First-principles data

## complex of one oxygen vacancy and 2 additional hydrogen atoms near the boundary between an amorphous Al$_2$O$_3$ film and bixbyite-phase In$_2$O$_3$(001), a-Al$_2$O$_3$ side of interface 1, d = 1.2 Å
TASK results
remark: one site in one model; the passivant doesn't stay bonded at the defect; includes a wider rearrangement of the stack; its depth differs with its charge; the same calculation in HSE06 missed its lab check
+4/+2 thermodynamic transition level with respect to the VBM of bixbyite In$_2$O$_3$: 1.85 eV